DFT results

NbFeCoSi [F4̄3m, #216] by HSE => net spin moment 0.50 μB/atom
MnHfCl₆ [R3̄, #148] by LDA => net spin moment 0.62 μB/atom
CrIr₅ [Cmmm, #65] by GGA-PBEsol => net spin moment 0.13 μB/atom
Co₈Sn [I4/mmm, #139] by HSE03 => net spin moment 1.58 μB/atom